Simulation summary

1. magnesium hafnium oxide Mg2HfO4 (C2/m, No. 12), (010) surface, 8.2 Å film: PBEsol ionization potential 4.40 eV
2. NiPtO3 (R-3), (11-20) surface, 7.7 Å film: HISS (remark: not the ground state) ionization potential 7.46 eV
3. SrMg2CrN4 (Pmn21), (010) surface, 11.2 Å film: r²SCAN ionization potential 4.19 eV
4. tetragonal TlS (I4/mcm, No. 140), (100) surface, 7.7 Å film: r2SCAN+rVV10 ionization potential 6.06 eV